Calculated properties

An O atom (bonded to 3 In and 1 Zn; 3.10 Å from the defect) at an O vacancy holding two H (charge +2; as one H on metal and a hydroxyl; the missing O was bonded to 1 In and 3 Zn; nearest metals Zn at 1.9 Å, Zn at 1.9 Å, In at 2.4 Å, Zn at 2.5 Å and Zn at 3.0 Å) in amorphous In-Zn oxide (In:Zn = 1:3) was studied in HSE06 on r²SCAN geometries (remark: such values missed their lab check; a learned potential made the glass), where its electric quadrupole coupling constant C_Q of the O-17 nucleus equals -2.54 MHz.

Within HSE06 on r²SCAN geometries, an O atom (bonded to 3 In and 1 Zn; 3.55 Å from the defect) at interstitial H (charge -1; as a hydroxyl; nearest metals In at 2.6 Å, In at 2.6 Å, In at 2.6 Å, In at 2.7 Å and In at 3.4 Å) in amorphous mixed oxide of indium, gallium and zinc in the atomic proportions 10:1:1 (remark: such values missed their lab check; a learned potential made the glass; it may ionize in a larger cell; metals trap two of the electrons, and in HSE06 such forms are almost never as stable as charge +1) is found to have an electric quadrupole coupling constant C_Q of the O-17 nucleus of -1.26 MHz.